Simulation summary

Formula & Symmetry & Case & Theory & Remark & Result \\
\hline
electron-induced ion-pair dissociation of gaseous GeH$_3$ into H⁻ and a weakly bound GeH$_2$⁺ complex & - & - & B2GP-PLYP-D3(BJ)//ωB97X-D3(BJ) & not checked against measurements & reaction threshold energy from thermochemistry at 0 K 10.64 eV \\
gas-phase reaction Al(acac)(CH3)2 → Al(CH3C(O)CHC(CH2)O)(CH3) + CH4 & - & acac: acetylacetonate & ωB97M-V//PBE0-D3(BJ) & this method missed its lab check & enthalpy of reaction at 298 K 97.6 kJ mol⁻¹ \\
dipolar dissociation (DD) channel e⁻ + ZrCl$_2$(OH) → [OH]⁻ + [ZrCl$_2$]⁺ + e⁻ (gas phase) & - & - & B2GP-PLYP-D3(BJ)//ωB97X-D3(BJ) & not checked against measurements & reaction threshold energy from thermochemistry at 0 K 11.22 eV \\
amorphous In-Ga-Zn oxide (In:Ga:Zn = 10:1:1) & - & In atom (bonded to 5 O; 2.26 Å from the defect) at an O vacancy (charge +2; the missing O was bonded to 3 In; nearest metals In at 1.7 Å, In at 2.3 Å, In at 2.4 Å, In at 3.1 Å and In at 3.3 Å) & r2SCAN meta-GGA & not checked against measurements; a learned potential made the glass; includes a lasting rearrangement of the glass; without the cell's charged background, about 0.2 eV higher per unit of positive charge; with the core hole its sign may differ & ΔE$_B$(In 1s, initial state) with respect to the pristine-film In average 0.01 eV; change in the atom's initial-state In 1s binding energy on introducing the defect -0.02 eV \\
amorphous In-Ga-Zn oxide (In:Ga:Zn = 3:1:1) & - & In atom (bonded to 6 O; 3.78 Å from the defect) at interstitial H (charge -1; as H on metal; nearest metals In at 2.0 Å, In at 2.0 Å, In at 2.8 Å, In at 2.9 Å and In at 3.0 Å) & LAK on r²SCAN geometries & such values missed their lab check, which had only other elements; a learned potential made the glass; usually not the lowest form at this charge; includes a lasting rearrangement of the glass & ¹¹⁵In quadrupolar coupling constant C_Q 196 MHz \\
AlI$_3$ on the Al/Co-terminated (110) surface of CoAl & - & - & RPBE//rev-vdW-DF2 & the same calculation in rev-vdW-DF2 missed its lab check; an adsorbate has partly split & adsorption energy ΔE$_{ads}$ (exothermic negative) -2.09 eV; ΔE$_f$ (vs. Al(s), HI(g), H$_2$(g)) -4.77 eV \\
c-indium oxide & - & molybdenum at the indium position, on the In site with 6 O neighbours at a mean 2.19 Å, net spin 1 μB at charge +2 and 2 μB at charge +1, in a metastable form at charge +2 & r2SCAN meta-GGA & the host also self-traps holes; from an extrapolated curve; such barriers missed their lab check, and real ones can be far lower & ΔE$_b$ for hole capture, q = +1 (classical, from potential energy curves along the configuration coordinate) 0.21 eV; non-radiative hole-capture barrier by Marcus theory, starting from charge state +1 0.24 eV \\
cobalt disilicide & Fm$\bar{3}$m & vacancy-assisted silver migration, on Co's site, paired with a vacancy of Co, rich limits set by the pure elements or spontaneous vacancies, ignoring other compounds & r2SCAN meta-GGA & this method missed its lab check; an upper bound; diffusion in real samples may be far faster & activation energy of diffusion with equilibrium vacancies, Co-rich 4.36 eV; activation energy of diffusion with equilibrium vacancies, Si-rich 3.13 eV \\